| compound | system | theory | remark | result |
|---|---|---|---|---|
| α-cristobalite SiO2(101) with 4.9 NH2/nm² | reaction N-H* + Si2Cl6 → N-Si(SiCl3)Cl2* + HCl (first ligand exchange; SiCl3 = trichlorosilyl), slab model with a 1.63 nm² lateral cell | r2SCAN+rVV10 | not checked against measurements; the surface is metastable, as it has a lower form | adsorption energy before reaction (negative if bound) -0.92 eV; reaction energy (from the separated reactants to the separated products) -0.24 eV; reaction energy (from the separated reactants to the separated products, at the best site found) -0.34 eV; reaction energy (from the separated reactants to the adsorbed products, before desorption) -0.78 eV; desorption energy of the gaseous product 0.55 eV |
| otherwise H-saturated Si(110) | reaction SnH4(g) → SnH3* + H* (dissociative adsorption) at two top atoms that surface each other across a trough (bare Si and bare Si), slab model with a 1.25 nm² lateral cell | r2SCAN+rVV10 | not checked against measurements | adsorption energy before reaction (negative if bound) -0.22 eV; reaction energy (from the separated reactants to the product) -2.70 eV |
| Si0.5Ge0.5(100)(2×1) with one H per dimer atom | etch step (*Ge)2(*SiH)GeH + HCl(g) → (*Ge)2GeHCl + *SiH2 (HCl breaking the Ge-Si dimer bond), periodic surface cell, 1.22 nm² in area | r2SCAN+rVV10 | not checked against measurements; one random arrangement of the alloy | adsorption energy before reaction (negative if bound) -0.15 eV; reaction energy (from the separated reactants to the product) -0.71 eV |
| (2×1) Ge(100) with one bromine atom chemisorbed on each atom of the surface dimers | etch step (*Ge)2(*GeBr)GeBr + HBr(g) → (*Ge)(*GeBr)GeBr2 + *GeH (HBr breaking the Ge-Ge back bond), simulation box with 1.28 nm² in-plane area | r2SCAN+rVV10 | not checked against measurements | adsorption energy before reaction (negative if bound) -0.21 eV; reaction energy (from the separated reactants to the product) 0.47 eV |